First-principles data

formula  symmetry  measured  functional  result
Na2TmTl5  P4/mmm  -  PBEsol, fully quasi-harmonic  mean linear thermal expansion at 300 K in the full quasi-harmonic approximation by PBEsol 43.5 10⁻⁶/K
MgTl  R-3m  -  PBEsol, fully quasi-harmonic  mean linear thermal expansion at 300 K in the full quasi-harmonic approximation by PBEsol 36.3 10⁻⁶/K
ThPaC2  R-3m, #166  -  GGA-PBEsol  mean linear thermal expansion at 300 K in the full quasi-harmonic approximation by PBEsol 6.2 10⁻⁶/K; share of the other modes' expansion at 300 K that stiffening modes cancel, by PBEsol 0.0 %; thermal pressure coefficient from 300 to 1000 K by PBEsol 3.10 MPa/K
YZrSb  I4/mmm, #139  -  GGA-PBEsol  mean linear thermal expansion at 300 K in the full quasi-harmonic approximation by PBEsol 9.1 10⁻⁶/K; share of the positive part of the expansion at 300 K that modes with a negative Grüneisen parameter cancel, by PBEsol 13 %
TbTl7  Fm-3m, #225  -  GGA-PBEsol  mean linear thermal expansion at 300 K in the full quasi-harmonic approximation by PBEsol 30.7 10⁻⁶/K; share of the other modes' expansion at 300 K that stiffening modes cancel, by PBEsol 0.0 %; adiabatic warming under pressure at 300 K by PBEsol 14.2 K/GPa
DyScCuAg3  P4mm, #99  -  GGA-PBEsol  mean linear thermal expansion at 300 K in the full quasi-harmonic approximation by PBEsol 15.4 10⁻⁶/K; share of the other modes' expansion at 300 K that stiffening modes cancel, by PBEsol 0.0 %; mismatch with 21 × 10⁻⁶/K of the mean linear thermal expansion at 300 K by PBEsol 6.9 10⁻⁶/K
Ac4Pb3  I-43d, #220  -  GGA-PBEsol  mean linear thermal expansion at 300 K in the full quasi-harmonic approximation by PBEsol 12.6 10⁻⁶/K; share of the other modes' expansion at 300 K that stiffening modes cancel, by PBEsol 0.0 %
Zr3Tc3Si2B  P-62m  -  PBEsol, fully quasi-harmonic  mean linear thermal expansion at 300 K in the full quasi-harmonic approximation by PBEsol 6.5 10⁻⁶/K
Ti2CS MAX phase  -  linear thermal expansion coefficient = 9.3 10⁻⁶/K (211 MAX phase, polycrystal, dilatometry)  PBEsol, fully quasi-harmonic  mean linear thermal expansion at 300 K in the full quasi-harmonic approximation by PBEsol 7.1 10⁻⁶/K
LaNi2P2  I4/mmm, #139  -  GGA-PBEsol  mean linear thermal expansion at 300 K in the full quasi-harmonic approximation by PBEsol 17.3 10⁻⁶/K; share of the other modes' expansion at 300 K that stiffening modes cancel, by PBEsol 0.0 %; product of the bulk modulus at 0 K and the squared mean linear expansion at 300 K by PBEsol 28.4 J/(m³ K²)
Ho3ScAs4  Pm-3m, #221  -  GGA-PBEsol  mean linear thermal expansion at 300 K in the full quasi-harmonic approximation by PBEsol 10.9 10⁻⁶/K; share of the other modes' expansion at 300 K that stiffening modes cancel, by PBEsol 0.0 %
AgZnIn4  I422, #97  -  GGA-PBEsol  mean linear thermal expansion at 300 K in the full quasi-harmonic approximation by PBEsol 33.2 10⁻⁶/K; share of the other modes' expansion at 300 K that stiffening modes cancel, by PBEsol 0.0 %
BaZnGe  P6_3/mmc, #194  -  GGA-PBEsol  mean linear thermal expansion at 300 K in the full quasi-harmonic approximation by PBEsol 16.2 10⁻⁶/K; share of the other modes' expansion at 300 K that stiffening modes cancel, by PBEsol 3 %
SmCd2  P6/mmm, #191  -  GGA-PBEsol  mean linear thermal expansion at 300 K in the full quasi-harmonic approximation by PBEsol 22.3 10⁻⁶/K; adiabatic warming under pressure at 300 K by PBEsol 10.0 K/GPa
RuPd3Al4  Im-3m, #229  -  GGA-PBEsol  mean linear thermal expansion at 300 K in the full quasi-harmonic approximation by PBEsol 12.2 10⁻⁶/K; share of the other modes' expansion at 300 K that stiffening modes cancel, by PBEsol 0.0 %
LiZn3  P6_3/mmc, #194  -  PBEsol, fully quasi-harmonic  mean linear thermal expansion at 300 K in the full quasi-harmonic approximation by PBEsol 30.4 10⁻⁶/K